First-principles data

wurtzite ZnO (P63mc), Ag on Zn's site, charge -1, no free-carrier scattering, 1e20 defects/cm³, averaged over directions; HSE06 (partly with r²SCAN force constants) + T-matrix and Boltzmann transport (remark: the same calculation in r2SCAN missed its lab check on dopants that give free carriers; the defect's scattering is probably a little low); reduction of the lattice thermal conductivity at 300 K: 44 %; added thermal resistivity at 300 K: 14 m K/kW
zinc-blende GaAs (F-43m), interstitial Zn, charge +1, 1 unpaired electron, no free-carrier scattering, 1e20 defects/cm³; HSE06 (partly with r²SCAN force constants) + T-matrix and Boltzmann transport (remark: the same calculation in r2SCAN missed its lab check on dopants that give free carriers; the defect's scattering is probably a little low; leaves out scattering by the defect's spin or reorientation; from a small supercell, whose images affect the defect strongly); reduction of the lattice thermal conductivity at 300 K: 41 %; added thermal resistivity at 300 K: 15 m K/kW
ZnInGaO4 (R3m), manganese replacing indium (Mn_In), modeled as ordered, 1 x 10^20 defects per cm^3 of charge +1 and 3 unpaired spins, ignoring phonon scattering by free carriers, mean over all directions; r²SCAN + T-matrix and Boltzmann transport (remark: this method missed its lab check on dopants that give free carriers; the defect's scattering is probably a little low; leaves out scattering by the defect's spin or reorientation; the change in the bonds probably reaches beyond the atoms calculated; the real, disordered material conducts heat much less well; probably a little high, from the phonon mesh); reduction of the lattice thermal conductivity at 300 K: 10 %; added thermal resistivity at 300 K: 4.7 m K/kW
alpha-Al2O3 (R-3c), As on O's site, neutral, 1 unpaired electron, 1e20 defects/cm³, averaged over directions; r²SCAN + T-matrix and Boltzmann transport (remark: this method missed its lab check; leaves out scattering by the defect's spin or reorientation); reduction of the lattice thermal conductivity at 300 K: 35 %; added thermal resistivity at 300 K: 13 m K/kW